Calculated properties

perovskite potassium trifluoronickelate in Pm3̄m, no. 221, Tl incorporated on the K sublattice (TlK), 1 in 6; r²SCAN; lattice constant a 4.007 Å; mean distance from the doped site to its 12 nearest neighbours 2.867 Å; change in volume per atom 1.016 %
tantalum dioxide fluoride (TaO₂F) in Imma, no. 74, Hf incorporated on the Ta sublattice (HfTa), 1 in 8; r²SCAN; calculated widest gap near the Fermi level 3.009 eV; calculated gap between filled and empty levels 0.000 eV; vs measured: undoped TaO2F (Pm-3m): optical gap 4.1 eV (powder, diffuse reflectance)
cubic trihafnium tetranitride in I4̄3d, no. 220, Ti incorporated on the Hf sublattice (TiHf), 1 in 12; r²SCAN (remark: doubtful); substitution energy 0.95 eV
RuSbP in Pmn2₁, no. 31, neutral Ru vacancy (VRu), 24-atom cell, from the pure elements; HSE (remark: doubtful: it includes the strain energy of another functional's geometry); defect formation energy 4.30 eV
Au₄Ag₄Sn in I4/mmm, no. 139, (110) surface, 12.6 Å film; r²SCAN (remark: doubtful); density of states within about 0.2 eV of the Fermi level 0.246 states/eV per atom
AsP in P2₁/m, no. 11, 2D form, 3 layers; rVV10; ionization energy 5.00 eV
TiPdNiAu in I4̄m2, no. 119, (100) surface, 5.8 Å film; r2SCAN+rVV10; density of states within about 0.2 eV of the Fermi level 0.891 states/eV per atom
SiSn in Fmmm, no. 69, (001) surface, 5.5 Å film, hydrogen-capped; GGA-PBEsol; calculated band gap 0.89 eV
Sr2CoNbO6 in Fm-3m, S substituting for O, 1 in 24; r²SCAN; mean distance from the doped site to its 2 nearest neighbours 2.188 Å; change in volume per atom 3.276 %
Hf₃TiSSe₇ in P3m1, no. 156, neutral Ti on the Hf site (TiHf) (site 2 of 3), 36-atom cell, from the pure elements; rVV10; defect formation energy 0.64 eV
MgVO₃ in Cmcm, no. 63, Mn incorporated on the Mg sublattice (Mn_Mg), 1 in 6; HSE; calculated widest gap near the Fermi level 3.985 eV; calculated gap between filled and empty levels 3.985 eV; net spin moment of the cell 11 μB; largest spin moment on one atom 4.213 μB
V₅Mn₆Ge in Cmmm, no. 65, (010) surface, 18.1 Å film; r²SCAN (remark: doubtful); density of states within about 0.2 eV of the Fermi level 0.476 states/eV per atom; spin polarisation near the Fermi level 12.01 %; largest spin moment on one atom 3.558 μB